{"formula": "intermetallic ThAl₃", "sg": "P6₃/mmc", "xc": "r2SCAN meta-GGA", "rms Fermi velocity [10⁵ m/s]": 5.58, "plasma frequency ωp along a [eV]": 4.24, "intraband plasma frequency for b-axis polarisation [eV]": 4.24, "c-axis plasma frequency [eV]": 5.19}
{"formula": "cubic Laves phase ThIr₂", "xc": "r2SCAN meta-GGA", "rms Fermi velocity [10⁵ m/s]": 3.35, "plasma frequency ωp along a [eV]": 4.13, "intraband plasma frequency for b-axis polarisation [eV]": 4.13, "c-axis plasma frequency [eV]": 4.13}
{"formula": "intermetallic Ta₂FeOsAl₂", "sg": "P4/mmm", "xc": "r2SCAN meta-GGA", "rms Fermi velocity [10⁵ m/s]": 3.96, "plasma frequency ωp along a [eV]": 4.58, "intraband plasma frequency for b-axis polarisation [eV]": 4.58, "c-axis plasma frequency [eV]": 2.97}
{"formula": "rhodium silicide RhSi", "sg": "Pnma", "xc": "r2SCAN meta-GGA", "rms Fermi velocity [10⁵ m/s]": 3.52, "plasma frequency ωp along a [eV]": 1.24, "intraband plasma frequency for b-axis polarisation [eV]": 3.45, "c-axis plasma frequency [eV]": 2.32}
{"formula": "intermetallic TiVAl₂", "sg": "I4/mmm", "xc": "r2SCAN meta-GGA", "rms Fermi velocity [10⁵ m/s]": 4.26, "plasma frequency ωp along a [eV]": 3.71, "intraband plasma frequency for b-axis polarisation [eV]": 3.71, "c-axis plasma frequency [eV]": 3.84}
{"formula": "intermetallic Co₄Ni₅Al", "sg": "Cmmm", "xc": "r2SCAN meta-GGA", "rms Fermi velocity [10⁵ m/s]": 3.79, "plasma frequency ωp along a [eV]": 5.12, "intraband plasma frequency for b-axis polarisation [eV]": 4.20, "c-axis plasma frequency [eV]": 4.98}
{"formula": "HfRuSb", "sg": "F-43m", "xc": "r2SCAN meta-GGA", "rms Fermi velocity [10⁵ m/s]": 3.57, "plasma frequency ωp along a [eV]": 4.18, "intraband plasma frequency for b-axis polarisation [eV]": 4.18, "c-axis plasma frequency [eV]": 4.18}
{"formula": "D019 WIr3", "sg": "P63/mmc", "xc": "r2SCAN meta-GGA", "rms Fermi velocity [10⁵ m/s]": 5.10, "plasma frequency ωp along a [eV]": 4.84, "intraband plasma frequency for b-axis polarisation [eV]": 4.84, "c-axis plasma frequency [eV]": 5.26}
{"formula": "intermetallic ZrMnNi₄", "sg": "F4̄3m", "xc": "r2SCAN meta-GGA", "rms Fermi velocity [10⁵ m/s]": 3.00, "plasma frequency ωp along a [eV]": 3.25, "intraband plasma frequency for b-axis polarisation [eV]": 3.25, "c-axis plasma frequency [eV]": 3.25}
{"formula": "intermetallic CeAl₃", "sg": "Pm3̄m", "xc": "r2SCAN meta-GGA", "rms Fermi velocity [10⁵ m/s]": 3.76, "plasma frequency ωp along a [eV]": 4.37, "intraband plasma frequency for b-axis polarisation [eV]": 4.37, "c-axis plasma frequency [eV]": 4.37}
{"formula": "intermetallic RhAl", "sg": "Pnma", "xc": "r2SCAN meta-GGA", "rms Fermi velocity [10⁵ m/s]": 6.50, "plasma frequency ωp along a [eV]": 4.75, "intraband plasma frequency for b-axis polarisation [eV]": 5.90, "c-axis plasma frequency [eV]": 4.98}
{"formula": "MnFeCo2", "sg": "Fm-3m", "xc": "r2SCAN meta-GGA", "rms Fermi velocity [10⁵ m/s]": 3.24, "plasma frequency ωp along a [eV]": 3.20, "intraband plasma frequency for b-axis polarisation [eV]": 3.20, "c-axis plasma frequency [eV]": 3.20}